formula  space group  system  method  remark  result
hydroxylated α-cristobalite SiO₂(101) (single silanols, 4.9 OH/nm²)  -  reaction O-H* + POCl3 → O-POCl2* + HCl (first ligand exchange), simulation cell of area 1.63 nm²  transition-state theory on HSE06-D3(BJ)//r2SCAN+rVV10  r2SCAN+rVV10 missed its lab check on barriers  log10 of the rate of crossing the barrier in s⁻¹ (from the gas at 1 Torr, per free site, 100 °C) -12.0; log10 of the rate of crossing the barrier in s⁻¹ (from the gas at 1 Torr, per free site, 200 °C) -9.5; log10 of the rate of crossing the barrier in s⁻¹ (from the gas at 1 Torr, per free site, 300 °C) -7.8; log10 of the rate of crossing the barrier in s⁻¹ (from the gas at 1 Torr, per free site, 400 °C) -6.6; log10 of the rate constant of crossing the barrier in s⁻¹ (from the adsorbed state, 100 °C) -9.4; log10 of the rate constant of crossing the barrier in s⁻¹ (from the adsorbed state, 200 °C) -5.0
amorphous In-Ga oxide (In:Ga = 3:1)  -  O atom (bonded to 3 In and 1 Ga; to 2 In and 2 Ga without the defect; 2.82 Å from the defect) at interstitial H (charge -1; as a hydroxyl; nearest metals Ga at 2.3 Å, In at 2.6 Å, In at 2.8 Å, Ga at 3.0 Å and In at 3.3 Å)  LAK on r2SCAN geometries  such values missed their lab check; a learned potential made the glass; the structure isn't a minimum in HSE06; it may ionize in a larger cell; metals trap two of the electrons, and in HSE06 such forms are almost never as stable as charge +1; includes a lasting rearrangement of the glass  quadrupole coupling C_Q of ¹⁷O -3.32 MHz
gaseous SnH3(hmds)  -  name: (bis(trimethylsilyl)amido)trihydridotin  binary-encounter-Bethe (BEB) theory on Hartree-Fock orbitals with an ωB97M-V threshold  not checked against measurements  total electron-impact ionization cross section at 10 eV 0.261 Å²; total electron-impact ionization cross section at 12 eV 0.785 Å²; total electron-impact ionization cross section at 15 eV 3.43 Å²; total electron-impact ionization cross section at 20 eV 10.7 Å²; total electron-impact ionization cross section at 30 eV 20.8 Å²; total electron-impact ionization cross section at 50 eV 28.7 Å²
HZO  P2₁  palladium atom occupying a zirconium lattice site, ordered alloy  HSE  this charge state isn't settled  distance from the Pd atom to its nearest neighbour, O (charge -1) 2.02 Å; displacement of the Pd atom from the lattice site (charge -1) 0.30 Å; distance from the Pd atom to its nearest neighbour, O (charge -2) 2.00 Å; displacement of the Pd atom from the lattice site (charge -2) 0.30 Å; distance from the Pd atom to its nearest neighbour, O (charge -3) 2.11 Å; displacement of the Pd atom from the lattice site (charge -3) 0.45 Å